DFT (r2SCAN) run on CsCl-type RhIn in Pm-3m, substitutional Mg impurity at the In site, 1 in 16 finished: a-axis lattice constant = 3.197 Å, average distance from the dopant site to its 8 nearest neighbors = 2.782 Å, change in average atomic volume = -0.633 %
DFT (r2SCAN) run on yttrium iron telluride Y6FeTe2 in P-62m finished: a-axis lattice constant = 8.336 Å, c = 4.087 Å
r2SCAN+D3(BJ) run on Y2I2Cl in C2/m, substitutional Yb impurity at the Y site (next to 1 Cl), 1 in 12 finished: a-axis lattice constant = 17.12 Å, b-axis lattice constant = 4.021 Å, c = 12.00 Å, average distance from the impurity site to its closest neighbour = 2.744 Å, change in average atomic volume = 0.195 %
DFT (r2SCAN) run on gamma-ZrH, substitutional Hf impurity at the Zr site, 12.5% Hf finished: a-axis lattice constant = 3.244 Å, c = 4.945 Å, average distance from the dopant site to its 4 nearest neighbors = 2.016 Å, change in average atomic volume = -0.836 %
DFT (r2SCAN) run on zirconium gallium carbide Zr4GaC2 in Cmcm finished: a-axis lattice constant = 3.421 Å, b-axis lattice constant = 11.36 Å, c = 11.89 Å
DFT (r2SCAN) run on gold bismuth arsenide AuBi2As in R3m, substitutional Ge impurity at the As site, 1 in 7 finished: a-axis lattice constant = 4.059 Å, c = 22.16 Å, average distance from the dopant site to its 6 nearest neighbors = 2.985 Å, change in average atomic volume = 0.070 %
DFT (r2SCAN) run on Ba2LaNbO6 in R-3, Ti substituting for Nb, 1 in 4 finished: a-axis lattice constant = 6.129 Å, c = 14.78 Å, average distance from the dopant site to its 6 nearest neighbors = 1.982 Å, change in average atomic volume = -0.905 %
DFT (r2SCAN) run on alpha-Ta2C in P-3m1 finished: a-axis lattice constant = 3.110 Å, c = 4.943 Å [experiment: a = 3.097, c = 4.94 Å]